Calculated properties

## lone lead adatom on suspended monolayer 1H-MoS2 with one Mo and three of its coordinating S atoms missing, cut from the upper surface, as adsorbed, incident from above, supercell with 77 atoms in the sheet
HSE06+rVV10 on r2SCAN+rVV10 geometries results
energy of the highest occupied state referenced to the atom-side vacuum level: -5.46 eV
energy of the lowest unoccupied state referenced to the atom-side vacuum level: -4.70 eV

## gas-phase reaction SiMe3(NEt2) + NH3 → SiMe2(NH2)(NEt2) + CH4
transition-state theory on ωB97M(2)//PBE0-D3(BJ) results
remark: not checked against measurements; the barrier from the reactants' complex may be much higher
log10(k′/s⁻¹), with k′ the pseudo-first-order rate constant at 100 Pa co-reactant and 200 °C: -22.6
log10(k′/s⁻¹), with k′ the pseudo-first-order rate constant at 100 Pa co-reactant and 300 °C: -18.3
log10(k′/s⁻¹), with k′ the pseudo-first-order rate constant at 100 Pa co-reactant and 400 °C: -15.3

## Mo(PhEt)2 adsorbed on Mo(110) precovered with 4.6 CN per nm², 1.75 nm² cell, PhEt: ethylbenzene
rev-vdW-DF2 results
remark: this method missed its lab check on clean surfaces
surface binding energy of the adsorbate, E_b (negative if bound): -1.80 eV
shift in adsorption energy vs. the clean surface (positive if weaker): 0.40 eV

## InGaZnO4 (space group P2/m), P on O's site, with its cations ordered, on the O site with 2 Ga + 2 Zn neighbours at a mean 2.03 Å, net spin 0 μB at charge +1 and 1 μB at charge 0, in a metastable form at charge +1
DD-r2SCAN results
remark: one charge is never the lowest (negative U); one vibration describes it poorly; from an extrapolated curve; such barriers missed their lab check, and real ones can be far lower
classical activation energy for electron capture at charge +1, from the CC diagram: 0.30 eV
Marcus activation energy for electron capture by the defect in charge state +1: 0.06 eV

## MoSi2 (moly disilicide) (space group I4/mmm), In substituting for Mo
DFT-r2SCAN results
remark: not checked against measurements; may not be converged with the cell's size
relative formation energy of In (most stable site = 0) under extreme Mo-rich conditions, at which a native defect forms at no energy cost: 6.98 eV
relative formation energy of In (most stable site = 0) under extreme Si-rich conditions, at which a native defect forms at no energy cost: 0.00 eV
E_f − E_f,min for In sites at mid-range chemical potentials: 2.56 eV

## a-InGaZnO (In:Ga:Zn = 1:2:1), O atom (bonded to 1 In and 2 Ga at 1.85 to 2.11 Å), defect-free, melt-quenched sample 2
r2SCAN with semicore states results
remark: such values missed their lab check; a learned potential made the glass
C_Q (e²qQ/h) of ¹⁷O: 5.95 MHz

## HfO2 (hafnium dioxide), O PKA, monoclinic baddeleyite structure, axes a < b < c, β = 99°, bonded to 3 Hf, 192-atom cell at 0 K, kicked about 3° off the line of one of its bonds, away from that neighbour, 33° from pointing at a bonded neighbour, 112° from the c axis, on a line that passes 1.0 Å from the O atom 2.3 Å ahead, one trajectory after a recoil of 29.7 eV
r2SCAN molecular dynamics results
E_kin of the PKA at 312.86 fs: 0.17 eV
E_kin of the PKA at 470.36 fs: 0.03 eV

## gas-phase dissociation Zn(allyl)Me → ZnMe + allyl
r2SCAN-D4//ωB97X-D3(BJ) results
remark: not checked against measurements
bond dissociation energy D_0: 2.20 eV

## gas-phase reaction HF + SiH(OSiH3)3 → H2 + SiF(OSiH3)3, second reactant: a molecular model of a hydride; surface modeled: silica
ωB97X-D3(BJ) results
ΔS of reaction at 1 bar and 298 K: -21.4 J/(mol K)
zero-point energy correction to the reaction enthalpy: -13.1 kJ mol⁻¹

## gaseous Zr(OiPr)⁺, cation of: isopropoxozirconium
ωB97M-V//ωB97X-D3(BJ) results
GS spin multiplicity: 3

## organosilicate glass (SiCOH) with two methyl groups to three Si (modelled as Si27C18O45H54), one Ar atom, at one cell's lowest site, centred 2.9 Å from the nearest atom of the undisturbed glass, closest contact Ar to H 3.01 Å, at rest
r2SCAN+rVV10 results
remark: the glass is a bond-switching model
highest harmonic eigenfrequency of the guest with the glass immobilised: 40 1/cm
guest harm. vib. freq. (2nd highest, glass fixed): 30 1/cm

## gas-phase reaction Cu(nacnac)(py) → Cu(nacnac) + pyridine, nacnac: N,N'-dimethyl-2,4-pentanediiminato, py: pyridine
a collision-limit estimate on ωB97M-V//PBE0-D3(BJ) results
remark: not checked against measurements
upper bound on log10(k∞/s⁻¹) at 200 °C: 9.1
upper bound on log10(k∞/s⁻¹) at 300 °C: 10.7
upper bound on log10(k∞/s⁻¹) at 400 °C: 11.9